Al3CuTi2 [P3m1], Pt_Cu defect, 1 in 4 by r²SCAN-L → N(E) within ~0.4 eV of E_F 0.720 states/eV per atom
Pt8LaBaB2 [P6/mmm] by BEEF-vdW → N(E) within ~0.4 eV of E_F 0.410 states/eV per atom
Mo4VSi10 [I4/mmm], Sb_Si defect (site 5 of 5), 5% Sb by HSE12s → N(E) within ~0.4 eV of E_F 0.134 states/eV per atom
Ni5MnSb [P4/mmm], Sb_Ni^{×} defect (12-fold site), 28-atom cell by GGA-PBEsol → N(E) within ~0.4 eV of E_F 0.796 states/eV per atom, spin polarization around the Fermi energy 8.44 %, total spin moment per cell 17.25 Bohr magnetons, maximum spin magnetic moment on a single atom 3.055 Bohr magnetons
AgPtZr4 [P4/mmm], Cu_Pt defect, 1 in 4 by HSE → N(E) within ~0.4 eV of E_F 0.501 states/eV per atom
Sn3Au8Ca3 [P-1], Va_Ca^{×} defect (next to 12 Au and 4 Sn), 28-atom cell by optPBE-vdW → N(E) within ~0.4 eV of E_F 0.388 states/eV per atom
Co6MgSbAs3 [P-6m2] by HSE → N(E) within ~0.4 eV of E_F 0.255 states/eV per atom, spin polarization around the Fermi energy 4.57 %, maximum spin magnetic moment on a single atom 1.755 Bohr magnetons
AuInSn [C2/m] by HSEsol → N(E) within ~0.4 eV of E_F 0.378 states/eV per atom
Ni7Fe [I4/mmm], Va_Ni^{×} defect (next to 12 Ni), 32-atom cell by r²SCAN → N(E) within ~0.4 eV of E_F 0.844 states/eV per atom, total spin moment per cell 30.98 Bohr magnetons, maximum spin magnetic moment on a single atom 3.106 Bohr magnetons
Pt4S4Se3Te [Pm], Bi substituting for S (site 3 of 4), 1 in 8 by r²SCAN+D3(BJ) → N(E) within ~0.4 eV of E_F 0.245 states/eV per atom
Ni2Zr2TiHfSi6 [Cm] by r²SCAN → N(E) within ~0.4 eV of E_F 0.568 states/eV per atom, mixing enthalpy with respect to Amm2 TiZrNiSi3 and Amm2 HfZrNiSi3 13.50 meV atom⁻¹
InIr4Sr2Sb3 [P-4m2], Va_Ir^{×} defect (site 3 of 3), 40-atom cell by DFT-LDA → N(E) within ~0.4 eV of E_F 0.579 states/eV per atom
In3PdSc4 [P4/mmm], W_Sc defect (12-fold site), 25% W by r²SCAN → N(E) within ~0.4 eV of E_F 0.909 states/eV per atom
discandium carbide (Sc2C) [P-3m1], Ge_C defect, 25% Ge by DFT-LDA → N(E) within ~0.4 eV of E_F 0.974 states/eV per atom
γ′-AlPt3, Si_Pt defect, 4.17% Si by LAK → N(E) within ~0.4 eV of E_F 0.385 states/eV per atom
Sr2MgAg4Ga3 [P-4m2], neutral Mg-on-Ga antisite (5-fold site), 30-atom cell by HSE → N(E) within ~0.4 eV of E_F 0.423 states/eV per atom